DFT (LDA) run on VGe2Sb(11-20) surface in R3m, No. 160, 5.5 Å thick film finished: surface energy γ = 0.76 J m-2
SevenNet-0 (machine-learned potential) run on wurtzite BeTe(11-20) surface in P63mc, No. 186, 4.0 Å thick film finished: surface energy γ = 0.36 J m-2